First-principles data

Calculations on intermetallic Mn₉Co₂Pt (space group P3̄m1) with TM (remark: doubtful: it includes the strain energy of another functional's geometry) yield an energy of mixing from Mn3Co and Mn3Pt in the Pm-3m structure of 33.01 meV/atom.